Simulation summary

[r2SCAN+rVV10] hydroxylated (001) surface of monoclinic ZrO2 with 7.5 bridging OH groups per nm², C atom (in C9H21O3Ti; bonded to H, O and 2 C; one of 3 alike) of the adsorbed product of the step O-H* + Ti(OiPr)4 → O-Ti(OiPr)3* + iPrOH, θ = 0.93 nm⁻² (remark: the product may have lower forms): bond length C-H = 1.10 Å, bond length C-O = 1.41 Å, bond length C-C = 1.52 Å, height above the adsorbate-free surface's top heavy atom = 2.8 Å
[r2SCAN+rVV10] amorphous Al2O3 with 7.2 F per nm², C atom (bonded to H and 2 C; one of 3 alike) of intact adsorbed MgCp2, coverage 0.90 per nm² (remark: one small patch, and a learned potential made the glass; the surface is metastable, as it has a lower form; partly dissociated, with a bond stretched by over 18%; a bond of the surface opens): bond length C-H = 1.08 Å, shortest bond length C-C = 1.38 Å, longest bond length C-C = 1.45 Å, height above the adsorbate-free surface's top heavy atom = 0.9 Å
[r2SCAN+rVV10] bare Cu(111), C atom (bonded to H and 2 C, and to Cu of the surface; one of 2 alike) of intact adsorbed tricarbonyl(1,3-cyclohexadiene)ruthenium, coverage 1.14 per nm² (remark: partly dissociated, with a bond stretched by over 18%; at best metastable, as a reacted form is lower): bond length C-H = 1.09 Å, shortest bond length C-C = 1.37 Å, longest bond length C-C = 1.50 Å, bond length C-Cu (to the surface) = 2.48 Å, height above the adsorbate-free surface's top heavy atom = 2.6 Å